First-principles data

* diffusion of the interstitial N along the Σ5 (310)[001] symmetric tilt grain boundary in CsCl-type IrAl: PBEsol (remark: not checked against measurements) ΔE_seg (reference: same defect in bulk IrAl, negative = segregation favored) -2.72 eV